DFT results

Calculations on Mo$_2$WO$_8$ in P$\bar{3}$m1, No. 164 with vdW-DF-cx yield a formation enthalpy of -2.12 eV per atom.